Calculated properties

diamond cubic Si (space group Fd-3m), complex formed by substitutional gallium and substitutional aluminum, most stable geometry for each charge state by r²SCAN -> trace of the relaxation volume tensor for q = -1, EF at the VBM 8.4 Å³, defect relaxation volume in charge state -1 at EF = E_CBM 11.2 Å³, change in formation energy per unit tensile biaxial strain in the (001) plane for charge state -1 with the Fermi level at the valence band maximum -64 meV/%, dE_f/dε for uniaxial stress ∥ [110] (ε > 0 in tension, q = -1, EF = E_VBM, min. over orientations) -55 meV/%, max. dE_f/dε over orientations (uniaxial stress ∥ [110], tensile ε > 0, q = -1, EF = E_VBM) -5 meV/%
HfO₂ (space group Pca2₁), complex formed by hydrogen at an interstitial site and a nitrogen dopant on an oxygen site, most stable geometry for each charge state by r²SCAN (remark: not checked against measurements) -> relaxation volume in charge state 0 2.5 Å³, slope of the defect formation energy versus biaxial strain in the (001) plane (tensile positive) for charge state 0 -50 meV/%, strain coefficient of the formation energy for uniaxial stress along [100], tension positive, charge state q = 0 -16 meV/%
4H-SiC, complex formed by a phosphorus dopant on a carbon site and a fluorine dopant on a carbon site, most stable geometry for each charge state by DD-r2SCAN (remark: not checked against measurements) -> trace of the relaxation volume tensor for q = +2, EF at the VBM 15.0 Å³, defect relaxation volume in charge state +2 at EF = E_CBM 15.9 Å³, change in formation energy per unit tensile biaxial strain in the (001) plane for charge state +2 with the Fermi level at the valence band maximum -409 meV/%, dE_f/dε for uniaxial stress ∥ [100] (ε > 0 in tension, q = +2, EF = E_VBM, min. over orientations) -257 meV/%, max. dE_f/dε over orientations (uniaxial stress ∥ [100], tensile ε > 0, q = +2, EF = E_VBM) 0 meV/%